{"compound": "bare Ru(0001)", "system": "band of the antisymmetric deformation of CH3 bonded to C (4 modes per cell) at the reacting site after the step ZnEt* → Zn* + Et* (earlier: ZnEt2 dissociates at its bond to Et), 1.0 nm² cell", "method": "r2SCAN+rVV10", "remark": "such values missed their lab check in r2SCAN+rVV10; the product may have lower forms", "harmonic vibrational frequency (intensity-weighted average) [cm⁻¹]": 1464, "harmonic wavenumber with deuterium substituted for hydrogen [cm⁻¹]": 1053}
{"compound": "low-density a-InGaZnO4 (ρ = 5.24 g/cm³)", "system": "In atom (bonded to 5 O; 3.83 Å from the defect) at an O vacancy with one H 2.1 Å away (charge -1; as H on metal; the missing O was bonded to 2 Ga and 1 Zn; the metals nearest to the vacant site are Ga at 1.4 Å, Ga at 1.4 Å, Zn at 1.9 Å, Ga at 3.8 Å and In at 3.8 Å)", "method": "DFT (r2SCAN)", "remark": "such values missed their lab check, which had only other elements; a learned potential made the glass; metals trap two of the electrons, and in HSE06 such forms are almost never as stable as charge +1", "nuclear quadrupole interaction constant C_Q(¹¹⁵In) [MHz]": 260, "EFG asymmetry parameter η": 0.37}
{"compound": "Si(100)-(2×1) with two H atoms per dimer, one at each end", "system": "surface Si atom (bonded to H and 2 Si; level with the adsorbate-free surface's top heavy atom) beside adsorbed atomic F, coverage = 0.85/nm2", "method": "PBEsol ΔSCF on r2SCAN+rVV10 geometries", "remark": "its lab check passed, but had no case like this; a bond of the surface opens", "Si 2p3/2 BE (vs. E_vac of the adsorbate-free surface, one-point calibration to experiment) [eV]": 104.02, "ΔBE(Si 2p3/2) vs. the substrate peak [eV]": 0.03}
{"compound": "CH3C(CH2)CH3 adsorbed on Al-terminated NiAl(100)", "method": "optB88-vdW//rev-vdW-DF2", "remark": "the same calculation in rev-vdW-DF2 missed its lab check on binding energies", "harmonic Gibbs free energy of adsorption at 10 Pa and 200 °C [eV]": -0.39, "harmonic Gibbs free energy of adsorption at 10 Pa and 300 °C [eV]": -0.12, "harmonic Gibbs free energy of adsorption at 10 Pa and 400 °C [eV]": 0.14}
{"compound": "bare Cu2O(111)", "system": "C atom (in CH3O3S; bonded to 3 H and S) of reacted MeSO3H (split into CH3O3S (on Cu) and H (on O)), coverage 0.81 per nm²", "method": "r2SCAN ΔSCF on r2SCAN+rVV10 geometries", "remark": "not checked against measurements; another termination may be more stable; the surface is metastable, as it has a lower form; includes a rearrangement of the slab; other products may be lower; less sure, as electrons probably drifted into a level that the hole pulls down", "C 1s binding energy shift with respect to C bound to 3 H and one S in gaseous methanesulfonic acid [eV]": -1.21, "final-state (screening) part of the C 1s shift (relative to C bonded to 3 H and S in gaseous MeSO3H) [eV]": -1.30}
{"compound": "V2N", "space_group": "P-31m", "system": "Bi migration by the vacancy mechanism, on V's site, paired with a vacancy of V", "method": "RPBE on r2SCAN geometries", "remark": "the same calculation in r2SCAN missed its lab check", "activation energy for diffusion with a frozen-in vacancy concentration [eV]": 0.72}
{"compound": "monoclinic HfO2", "system": "(Nb_Hf–Si_Hf) defect complex, total spin moment of 1 μB in the +2 charge state and 0 μB in the +1 charge state", "method": "DFT (r2SCAN)", "remark": "the same atoms are lower as another defect; one charge would lose its carrier to a band; the host itself traps this carrier about as well; this method missed its lab check", "double donor level (2+/1+) above Ev [eV]": -0.13, "double donor level (2+/1+) below Ec [eV]": 4.72}
{"compound": "bare GaN(10-10)", "system": "ordered monolayer of the phosphonic acid C6H2F5O3P (R-PO(OH)2 → RPO3H* + H*, R = pentafluorophenyl, H* on a surface anion), 2.43 molecules per nm², 2 per cell", "method": "rev-vdW-DF2", "remark": "this kind of calculation missed its lab check; protons moved, so the layer isn't quite the equation's product", "d_SAM (top uncoated-surface atom to top adsorbate atom, excl. H) [Å]": 7.6}